Calculated properties

Within r2SCAN+rVV10, Cu2MgRe2Cl12 in P2 is found to have an incompressibility of 22 GPa.
Within DFT (r2SCAN), LaNiSnH<sub>2</sub> in P6<sub>3</sub>/mmc, no. 194 is found to have a net magnetic moment μ of 0.00 μ_B/atom.
TiReCo<sub>2</sub> in Fm-3m, no. 225 was studied in DFT (r2SCAN), where its largest atomic magnetic moment equals 1.80 Bohr magnetons, its saturation magnetization equals 0.98 T, its magnitude of the spin polarization at the Fermi level equals 25 % and its E(lowest non-FM order) − E(FM) equals 64 meV per magnetic atom.
Ac<sub>4</sub>Mg<sub>7</sub>Ge<sub>6</sub> in C2/m, no. 12 was studied in DFT (r2SCAN), where its calculated density equals 5.82 g cm⁻³, its formation energy ΔE<sub>cp</sub> relative to the most competing phases equals 7 meV/atom, its cohesive energy equals 3.52 eV atom⁻¹ and its electronic density of states at the Fermi level N(E<sub>F</sub>) equals 0.28 per eV per atom.
Within a search for hops corrected in HSE06 (with a learned potential, which alone relaxed some or all structures), Sr<sub>5</sub>Ga<sub>6</sub>O<sub>14</sub> in P2<sub>1</sub>/c, no. 14 is found to have a HSE06 3D percolation barrier for interstitial H migration of 1.17 eV.
Li29Mg2O(CN2)15(NH2) in Cm was studied in DFT (r2SCAN), where its G equals 15 GPa and its Young's modulus of elasticity equals 41 GPa.
Within rev-vdW-DF2, Si<sub>2</sub>ON<sub>2</sub> in R-3m, no. 166 is found to have a calculated density of 3.17 g cm⁻³ and a formation energy ΔE<sub>cp</sub> relative to the most competing phases of 139 meV/atom. When Si2ON2 (sinoite, Cmc21) is measured, the density is 2.84 g/cm³ (calculated density).
Within r2SCAN+rVV10, the Zr<sub>2</sub>FeNiSb<sub>2</sub> (110) surface in I-42d, no. 122 is found to have an E<sub>vac</sub> − E<sub>VBM</sub> (semilocal DFT) of 4.15 eV and an electron affinity (semilocal DFT) of 3.45 eV.